DFT results

We ran r2SCAN+rVV10 on a neutral Si atom on In's site in clean (110)-oriented InSb surface (surface cell area 1.80 nm²) and found that its average Si–host bond length in the topmost atomic layer is 2.59 Å, its average Si–host bond length for Si in the second atomic layer is 2.65 Å, its mean Si–host bond distance with Si in the 3rd atomic layer is 2.66 Å, its average bond length between Si and its host neighbors in the fourth atomic layer is 2.68 Å and its mean Si-host bond distance (Si in the 6th atomic layer) is 2.69 Å.